Calculated properties

a mean-field microkinetic model on optB88-vdW//rev-vdW-DF2 (worse than guessing on published processes) run on thermal ALD of Ir on Ir(211) from Ir(acac)(CO)2, then Si2H6, doses: 10 Pa for 2 s then 100 Pa for 10 s, with 5 s purges, acac: acetylacetonate (remark: this model missed its lab check; every site acts as a step edge in the model; the precursor already loosens a ligand as it lands; the model has no sink for the precursor's carbon, so any that stays limits growth; unlimited, CVD-like growth from an endless supply of gas, with solid SiC favoured) finished: net growth per cycle (GPC) of Ir at 300 °C = 2.0 atoms/nm², net growth per cycle (GPC) of Ir at 400 °C = 25 atoms/nm²
a mean-field microkinetic model on optB88-vdW//rev-vdW-DF2 (worse than guessing on published processes) run on thermal ALD recipe for IrSi (pulse order: IrF₆, SiH₃N(CH₃)₂) on IrSi(011) with Si surface termination (b < a < c cell), doses: 10 Pa for 2 s then 100 Pa for 10 s, with 5 s purges (remark: this model missed its lab check; some by-products' volatility is assumed; saturation is unsure, as dense layers rebuild the surface; self-limited growth, off the film's composition, with solid C favoured; the amount may depend on the film's assumed reach) finished: net growth per cycle (GPC) of Ir at 200 °C = 4.7 atoms/nm², net growth per cycle (GPC) of Si at 200 °C = 7.8 atoms/nm²